| Crystal | Symmetry | Functional | Remark | Result |
|---|---|---|---|---|
| monoclinic Li<sub>2</sub>CuVS<sub>3</sub>Se | Cm | HSEsol | doubtful | hole eff. mass (directional harmonic avg.) 1.290 mₑ |
| SrNiCuGa intermetallic | R3m, no. 160 | rVV10 | - | V/N 20.6 Å3/atom |